DFT results

At the PBEsol ΔSCF on r2SCAN+rVV10 geometries level, an O atom (in Cl3HHfLaO2; bonded to H and La; accepting an H bond from O) of the adsorbed product of the step La-O-H* + HfCl4 → La-O-HfCl3* + HCl (earlier: LaCp3 binds at O-H and loses Cp as CpH, then H2O replaces the grafted group's Cp with OH, releasing CpH (twice)) on α-cristobalite SiO2(101) with 4.9 single silanols per nm² (coverage 0.61 per nm²) (remark: its lab check passed, but had no case like this; the product may have lower forms) shows an E_B(O 1s) (adsorbate-free surface E_vac = 0, calibrated to one experimental line) of 536.48 eV and an E_B(O 1s) − E_B(substrate O 1s) of -1.47 eV. At the PBEsol + Landauer transport level, the asymmetric 46.4° grain boundary (12 -11 5)/(16 -3 -5) (Σ29) in fcc Ir (remark: the same calculation in r2SCAN missed its lab check) shows a RA product of 0.591 fΩ m², a R̄ (incident from (12 -11 5) grain) of 53.6 %, a R̄ (incident from (16 -3 -5) grain) of 55.2 % and an area-normalized Landauer conductance of 0.9215 ×10¹⁵ S/m². According to transition-state theory on rev-vdW-DF2//r2SCAN+rVV10, MoCl5 adsorbed on a full inhibitor layer of 1,3-diisopropylimidazol-2-ylidene (bound by IiPr → C9H15N2* + ½ H2; 1.3 per nm²) on bare W(110) (1.48 nm² cell, gas at 10 Pa) (remark: not checked against measurements; the inhibitors move aside, over an unknown barrier; with estimated vibrations) has a log10 θ_mol,eq (fractional, non-reactive) at 400 °C of 0.0. At the a collision-limit estimate on ωB97M(2)//PBE0-D3(BJ) level, the gas-phase reaction AuMe3(NCMe) → AuMe3 + MeCN (NCMe: acetonitrile) (remark: not checked against measurements) shows a log10(k∞,max/s⁻¹) at 200 °C of 7.1, a log10(k∞,max/s⁻¹) at 300 °C of 8.9 and a log10(k∞,max/s⁻¹) at 400 °C of 10.1. According to rev-vdW-DF2, the reaction CH3CH(CH3)CH3* → CH3CH(CH2)CH3* + H* on Al/Rh-terminated RhAl(110) has a transition-state C–H bond length for the bond being broken of 1.67 angstrom, an absolute value of the transition-state imaginary frequency, frozen slab of 892 cm-1, a net QTAIM charge on the adsorbate in the transition state of -0.14 e and a ZPE difference between transition state and initial state of -0.13 eV. According to DFT (r2SCAN), Ni on Si's site in TiSi (Pnma) (remark: not checked against measurements) has a relative formation energy of Ni (most stable site = 0) under extreme Ti-rich conditions, at which a native defect forms at no energy cost of 0.00 eV, a relative formation energy of Ni (most stable site = 0) under extreme Si-rich conditions, at which a native defect forms at no energy cost of 2.66 eV and a relative formation energy of Ni (most stable site = 0) at chemical potentials midway between the two limits of 0.00 eV. According to optB88-vdW//r2SCAN+rVV10, the reaction AlMe3 → C3H8Al* + H* (by C-H scission; AlMe3 = trimethylaluminium) on bare Ru(0001) (1.01 nm² cell) (remark: r2SCAN+rVV10 missed its lab check on barriers; a lower path may exist) has an energy barrier with respect to the adsorbed state of 0.58 eV and a ΔE‡ relative to the separated reactants of -1.10 eV. At the r2SCAN+rVV10 level, tetragonal (P42/nmc) Hf0.5Zr0.5O2 with Sn on 18.8% of the cation sites (stress-free, one quasi-random Hf13Zr13Sn6O64 cell) shows a mean Bader net atomic charge on tin of 2.59 e, a mean Bader net atomic charge on hafnium of 2.74 e, a mean Bader net atomic charge on zirconium of 2.70 e and a mean Bader net atomic charge on oxygen of -1.35 e. According to hybrid DFT (HSE06), Sb on Li's site in ferroelectric LiTaO3 (R3c) (with the pure elements as reservoirs) (remark: not checked against measurements) has an E_form (E_F at midgap) of 2.18 eV, a favored charge state for the Fermi level at the gap center of 4 e, an E_form at the VBM (q = +4) of -8.79 eV and an E_form at the VBM (q = +2) of -2.26 eV. According to DFT (r2SCAN), an O atom (bonded to 2 In and 1 Ga; 2.63 Å from the defect) at an O vacancy holding one H (charge -1; as H on metal; the missing O was bonded to 3 In and 1 Ga; nearest metals Ga at 1.7 Å, In at 1.8 Å, In at 2.5 Å, Ga at 3.6 Å and Ga at 3.7 Å) in indium gallium oxide (amorphous, 1 In per 1 Ga) (remark: such values missed their lab check; a learned potential made the glass; metals trap two of the electrons, and in HSE06 such forms are almost never as stable as charge +1) has a ¹⁷O QCC (C_Q) of 5.54 MHz and a quadrupolar asymmetry of 0.09. At the HSE06 on r2SCAN geometries level, a Zn atom (bonded to 4 O; 3.26 Å from the defect) at an O vacancy holding two H (charge 0; as two H on metals; the missing O was bonded to 2 In and 1 Ga; nearest metals In at 1.8 Å, Ga at 1.8 Å, In at 2.3 Å, Ga at 3.1 Å and Ga at 3.2 Å) in amorphous In-Ga-Zn oxide (In:Ga:Zn = 1:3:2) (remark: such values missed their lab check; a learned potential made the glass) shows a zinc-67 quadrupolar coupling C_Q of 24.1 MHz. At the HSE06 on r2SCAN geometries level, an O atom (bonded to 1 In, 1 Ga and 2 Zn at 1.84 to 2.20 Å) in amorphous phase of InGaZnO4 (3 K/ps quench) (sample 8, generated by quenching, no defect introduced) (remark: such values missed their lab check; a learned potential made the glass) shows a ¹⁷O QCC (C_Q) of 3.90 MHz.